At the r2SCAN level, an In atom (neighbours O at 2.06, 2.07, 2.16, 2.22 and 2.25 Å; nearest metal In at 3.15 Å; 4.41 Å from the defect) at an O vacancy (charge +1; the missing O was bonded to 1 In, 1 Ga and 1 Zn; nearest metals Ga at 1.7 Å, Zn at 2.1 Å, In at 2.2 Å, Zn at 2.8 Å and Zn at 3.0 Å) in glassy InGaZnO₄ (remark: not checked against measurements; a learned potential made the glass; this method's Ga and In couplings were 30 to 70% too small in two measured radicals; the isotropic part lacks core polarization; this form is never the stable one in HSE06) shows a Fermi contact term for ¹¹⁵In of 63.1 MHz, a ¹¹⁵In hyperfine interaction along the principal axis of weakest coupling of 61.0 MHz, a ¹¹⁵In hyperfine coupling tensor principal component (intermediate in magnitude) of 61.2 MHz and a largest-magnitude eigenvalue of the In-115 hyperfine matrix of 67.0 MHz.